Simulation summary

GGA-PBEsol run on LaYO₃ (lanthanum yttrium oxide) [R3̄], R-3 order with 56% unlike pairs (remark: doubtful: a label or description may not fit the structure that was computed) finished: total energy minus that of the R3̄ configuration in which 61% of pairs are unlike = -7.952 meV per atom